Within BEEF-vdW, Mo2RhV3 (1 0 1) [P4/mmm] (11.5 Å thick film) is found to have an electron work function of 3.85 eV.
Within rev-vdW-DF2, Au substituting for Ag in PtAgCu6 [P4/mmm] (1 in 4) is found to have an electronic density of states near the Fermi level (within about 0.4 eV) of 0.290 states/eV per atom.
Within DFT-r2SCAN, Ca5LaN4 (1 0 0) [C2/m] (22.7 Å thick film) is found to have a specific surface energy of 0.61 J/m2.
O7Si2SnZn [C2/c] was studied in TASK, where its computed maximum bandgap in the neighbourhood of the Fermi energy equals 4.744 eV and its computed electronic gap between occupied and empty levels equals 4.744 eV.
Within DFT-HSE06, C4TaW2Zr (0 1 0) [P2_1/m] (7.8 Å thick film) (remark: doubtful: it includes the strain energy of another functional's geometry) is found to have a specific surface energy of 3.21 J/m2.
A cadmium substitutional on zinc (site 5 of 5) in Mg2S7Zn5 [R3m] (1-in-15 replacement) was studied in SOGGA (remark: doubtful: it includes the strain energy of another functional's geometry), where its ΔE_sub equals 0.43 eV.
Within DFT-r2SCAN, the neutral phosphorus self-interstitial in stillwellite-type BO5PPb (24-atom cell, μi = μi(pure element)) is found to have an energy of formation of 4.43 eV.
Within MS-PBEl, the (111) surface of UAl3 [Pm-3m] (4.9 Å film) (remark: not the ground state) is found to have an electron work function of 3.54 eV.
Within r2SCAN-L, a titanium substitutional on yttrium in ThSi2-type Si2Y [I4_1/amd] (1-in-10 replacement) is found to have an electronic density of states near the Fermi level (within about 0.4 eV) of 0.458 states/eV per atom.
Pb3Se2SnTe2 (0 1 0) [Cm] (8.8 Å thick film) was studied in DFT-HSE06, where its average nearest-neighbor distance equals 2.872 angstrom, its film thickness measured between the outermost atomic centers equals 6.981 angstrom and its closest atom–atom distance equals 2.735 angstrom.
Within DFT-r2SCAN, N2TiZr (0 1 0) [C2/m] (6.2 Å thick film) is found to have an average nearest-neighbor distance of 2.047 angstrom, a film thickness measured between the outermost atomic centers of 4.691 angstrom and a closest atom–atom distance of 1.944 angstrom.
Within DFT-r2SCAN, N substituting for O in BNbO4 [F-43m] (1 in 16) is found to have a cell parameter a of 7.603 angstrom, a mean dopant–nearest-neighbour distance of 1.503 angstrom and a per-atom volume change ΔV/V0 of 0.219 %.
The (11-20) surface of Ti3MoC4 [R-3m] (6.1 Å film) was studied in DFT-HSE06, where its computed bandgap energy equals 0.00 eV.
Within DFT-r2SCAN, a tungsten substitutional on tantalum (site 3 of 3) in CN4Ta5 [P-6m2] (5% W doping) is found to have an electronic density of states near the Fermi level (within about 0.4 eV) of 0.211 states/eV per atom.
A neutral lithium vacancy in GaI4Li [I-4] (48-atom cell, μi = μi(pure element)) was studied in DFT-PBEsol, where its energy of formation equals 3.36 eV.
MgPd4Sb3Sr2 [P-4m2] was studied in optB88-vdW (remark: doubtful: it includes the strain energy of another functional's geometry), where its ΔHf equals -0.67 eV atom⁻¹.
Within DFT-HSE06, Cu2HgSiSe4 [Pmn21] is found to have a computed maximum bandgap in the neighbourhood of the Fermi energy of 1.052 eV and a computed electronic gap between occupied and empty levels of 1.052 eV.
Ge5S2Se2Te [R3m] was studied in PET-OMat-S (machine-learned potential), where its elastic tensor component C44 equals 26.91 GPa, its Poisson's ratio νH in the Hill approximation equals 0.259, its longitudinal sound velocity vl (polycrystalline) equals 3.479 km/s, its aggregate shear-wave velocity VS equals 1.984 km/s and its Debye temperature (elastic) equals 228.6 K.
An arsenic substitutional on selenium (site 7 of 7) in Mg3Se7Zn4 [R3m] (1-in-21 replacement) was studied in DFT-r2SCAN, where its net spin magnetisation per cell equals 1 μB and its max. atomic spin moment ms equals 0.421 μB.
Within DFT-r2SCAN, a neutral oxygen vacancy (next to 2 V) in HfO9Sr3V2 [P-3m1] (30-atom cell, μi = μi(pure element)) is found to have an energy of formation of 4.93 eV.
HfS (1 1 0) [I4_1md] (8.3 Å thick film) was studied in r2SCAN+D3(BJ), where its electron affinity equals 2.76 eV.
Within DD-RSH-CAM, a neutral silicon vacancy (site 1 of 3) in O8Si3Ti [Pmmm] (periodic cell with 36 atoms) is found to have a computed electronic gap between occupied and empty levels of 3.074 eV, a net spin magnetisation per cell of 4 μB and a max. atomic spin moment ms of 0.742 μB.
Within DFT-PBEsol, TaNb3Au8 [Immm] is found to have a longitudinal sound velocity vl (polycrystalline) of 4.318 km/s, an aggregate shear-wave velocity VS of 2.135 km/s and a Debye temperature (elastic) of 278.5 K.
Within DFT-HSE06, C2PSeTi4 (11-20) [P-6m2] (4.8 Å thick film) is found to have an electronic density of states near the Fermi level (within about 0.2 eV) of 0.396 states/eV per atom.
Within r2SCAN+D3(BJ), a neutral hafnium vacancy in HfS6Sn2 [P-3m1] (periodic cell with 36 atoms) (remark: doubtful: the moment doesn't fit the electron count, so bands are partly filled on this k-mesh) is found to have a computed maximum bandgap in the neighbourhood of the Fermi energy of 0.752 eV and a computed electronic gap between occupied and empty levels of 0.000 eV.
Within PBEsol+DMFT, CuO2Pd [R-3m] is found to have a maximum dynamically screened moment of a d shell in the paramagnetic state of 0.616 μB, a maximum short-time (τ = 0) d-shell moment of 1.076 μB and a QP mass enhancement of 2.153.
Within DFT-HSE06, BiCaRh (1 0 0) [Pnma] (7.3 Å thick film) is found to have a computed bandgap energy of 0.00 eV.
Mo substituting for Bi (site 1 of 2) in La8SnBi4Te3 [R-3m] (1 in 8) was studied in r2SCAN+SOC, where its electronic density of states near the Fermi level (within about 0.4 eV) equals 0.403 states/eV per atom.
A bismuth substitutional on molybdenum in A15 IrMo3 (1-in-24 replacement) was studied in MS-PBEl (remark: doubtful: it includes the strain energy of another functional's geometry), where its ΔE_sub equals 2.58 eV.
CrRu4V3 [Im-3m] was studied in DFT-r2SCAN (remark: doubtful), where its mean atomic volume equals 13.5 Å³/atom.
Within MS-B86bl, a tin substitutional on germanium in Ge3Y5 [P6_3/mcm] (1-in-12 replacement) (remark: doubtful: it includes the strain energy of another functional's geometry) is found to have a ΔE_sub of 0.24 eV.
Within r2SCAN+SOC, Ge substituting for Ga (next to 4 Sb) in In2Ga2PSb3 [Amm2] (1 in 8) (remark: doubtful: it includes the strain energy of another functional's geometry) is found to have a ΔE_sub of 0.98 eV.